Calculated properties

Compound & System & Method & Remark & Result \\
\hline
ScF3(100) at its fivefold site & ligand transfer F* + Si(CH3)4 → CH3* + SiF(CH3)3, which hands CH3 to a top Sc atom (originally bonded to 5 F), 1.62 nm² cell & RPBE//r2SCAN+rVV10 & r2SCAN+rVV10 missed its lab check on barriers & forward activation barrier starting from the adsorbed reactant 2.38 eV; ETS − E_separated reactants 2.30 eV; transition-state energy relative to the adsorbed products 1.06 eV \\
Si(111) covered by 1 ML F (one per top Si atom) & etch step (*Si)3Si• + HBr(g) → (*Si)3SiBr + H(g) (the dangling bond taking Br from HBr), 1.15 nm² cell & rev-vdW-DF2//r2SCAN+rVV10 & r2SCAN+rVV10 missed its lab check on barriers; semilocal DFT tends to lower or remove radicals' barriers & forward activation barrier starting from the adsorbed reactant 0.66 eV; ETS − E_separated reactants 0.38 eV; transition-state energy relative to the adsorbed products 0.00 eV; overall barrier height with desorption, max(Ej − Ei) for state j after state i 0.70 eV \\
dimerized (100) face of Si0.5Ge0.5 (2×1 reconstruction, every dimer atom singly H-terminated) & reaction Si-H* + PH3 → Si-PH2* + H2, 1.22 nm² cell & optB88-vdW//r2SCAN+rVV10 & r2SCAN+rVV10 missed its lab check on barriers; one random arrangement of the alloy & ETS − EIS, with the adsorbed state as initial state (IS) 2.11 eV; energy of the transition state with respect to the separated reactants 1.82 eV \\
non-crystalline Si3N4 with 4.3 surface NH2 and 4.3 surface NH per square nanometer & reaction C2F3O2* + H2 → CF3COOH + H* at a full inhibitor layer of CF3COOH (bound by CF3COOH + NH2* → C2O2F3* + NH3; 3.4 per nm²), 1.16 nm² cell & r2SCAN+rVV10 & this method missed its lab check on layers' densities and losses; its edge-sharing tetrahedra may be unusually reactive; one patch of a glass that a learned potential made; the slab has a lower form & ETS − EIS, with the adsorbed state as initial state (IS) 1.99 eV; energy of the transition state with respect to the separated reactants 1.89 eV; final-state energy with products adsorbed, relative to reactants at infinite separation 0.29 eV; reaction energy including product desorption, relative to the separated reactants 1.17 eV; gaseous product desorption energy 0.88 eV \\
SiO2(101) surface in the α-cristobalite phase with a silanol number of 4.9 OH/nm² (single silanols) & etch step (*O)3SiBr + HF(g) → (*O)3SiF + HBr(g) (HF replacing Br), 1.63 nm² cell & HSE06-D3(BJ)//r2SCAN+rVV10 with a ωB97M-V cluster correction & r2SCAN+rVV10 missed its lab check on barriers & E(TS) − E(adsorbed reactants) 1.67 eV; energy of the transition state with respect to the infinitely separated reactants 1.16 eV; backward activation energy Ea,b (adsorbed products as reference) 1.98 eV \\
H-covered 4H-SiC(000-1) with bilayer steps, apart from the reacting sites & reaction AlCl3(g) → AlCl2* + Cl* (dissociative adsorption; AlCl2 goes to the Si atom and Cl to the C atom) at an atom of a step's edge and a top atom bonded to it (bare Si and bare C), 2.62 nm² cell & r2SCAN+rVV10 & this method missed its lab check on barriers & surface reaction barrier from the adsorbed reactant, E_act 3.01 eV; ETS − E(separated reactants) -0.30 eV; backward reaction barrier 0.68 eV \\
amorphous Al2O3 with 7.2 OH per nm² & reaction OH* + PhSH → SPh* + H2O (PhSH = benzenethiol), 1.11 nm² cell & rev-vdW-DF2//r2SCAN+rVV10 & r2SCAN+rVV10 missed its lab check on barriers; a lower path may exist; one patch of a glass that a learned potential made; the slab has a lower form & ETS − EIS, with the adsorbed state as initial state (IS) 0.79 eV; energy of the transition state with respect to the separated reactants -0.19 eV \\
Ge(001)-(2×1):H & reaction GeH4(g) + H* → GeH3* + H2(g) (exchange with a surface group; the molecule's Ge atom gives one of its own H atoms to the leaving group, and takes the surface's) at a surface Ge atom, 2.56 nm² cell & r2SCAN+rVV10 & not checked against measurements; a lower path may exist & surface reaction barrier from the adsorbed reactant, E_act 2.08 eV; ETS − E(separated reactants) 1.87 eV; energy barrier of the reverse surface reaction, from adsorbed products 2.35 eV; overall kinetic barrier for reaction and desorption (largest cumulative climb between any state and a later one) 2.08 eV \\
Mo(110) (clean surface) & reaction OctSH → C8H17S* + H* (by C-H scission; OctSH = 1-octanethiol), 1.54 nm² cell & RPBE//r2SCAN+rVV10 & r2SCAN+rVV10 missed its lab check on barriers & ETS − EIS, with the adsorbed state as initial state (IS) 0.92 eV; energy of the transition state with respect to the separated reactants 0.54 eV \\